Calculated properties

Task: estimate the r2SCAN result for neutral niobium on the palladium site (Nb_Pd) in PdFe2Nb (P4/mmm, no. 123) (32-atom simulation cell, with respect to the elemental phases).
Answer: formation energy 1.4 eV

Q: What does r2SCAN+rVV10 give for a neutral copper interstitial (Cu_i) in ordered Sn0.0625Ge0.0625Si0.875 (Cm, no. 8) (48-atom simulation cell, with respect to the elemental phases) (remark: doubtful: it includes the strain energy of another functional's geometry)?
A: The formation energy is 1.5 eV.

Task: estimate the MACE-MPA-0 (machine-learned potential) result for a neutral Mo-on-V antisite (8-fold site) in V6Mo5Ir (Immm) (24-atom cell, from the pure elements).
Answer: formation energy 0.4 eV

Task: estimate the r2SCAN result for neutral interstitial aluminum (Al_i) in ordered In0.5Al0.5S (I4/mcm, no. 140) (32-atom simulation cell, with respect to the elemental phases).
Answer: formation energy 2.7 eV